Compound  Functional  Remark  TO phonon at Γ [cm⁻¹]
calomel (HgCl)  r2SCAN+rVV10  the highest polar mode's  223
SnCs2I6 double perovskite  PBE0  the highest polar mode's  163